DFT results

[PBE+U] Rb₂Fe₃ZrF₁₂ (space group C2/m, no. 12): net moment = 0.22 μB/atom
[r2SCAN] Sr₂RuSnO₆ (space group I4/m, no. 87), +1% uniaxial strain parallel to [001]: net moment = 0.20 μB/atom